DFT results

| crystal | case | functional | remark | IR intensity per cell summed over both in-plane directions [km/mol] |
|---|---|---|---|---|
| OH-terminated amorphous SiO<sub>2</sub> (4.1 OH nm⁻²) | band of the Si-O stretch of OH bonded to Si (mixed with the bend of OH bonded to Si; motion of the slab's own bonds; the highest in wavenumber of 3 such; one mode per cell) at the reacting site after the step O-H* + SiMe3Cl → O-SiMe3* + HCl, lateral cell size 1.5 nm² | PBEsol | not checked against measurements; one small patch, and a learned potential made the glass; the product may have lower forms; rough, from few k-points | 5.3 |